When Zr2PbBaO6 in P4/mmm (+0.5% biaxial strain parallel to (001)) is calculated with DFT-PBE (remark: doubtful), the hole eff. mass (directional harmonic avg.) is 1.633 m₀.
When gamma-TiH in P42/mmc (-2.4% biaxial strain in the (001) plane) is calculated with DFT-r2SCAN, the V/N is 9.7 A^3/atom.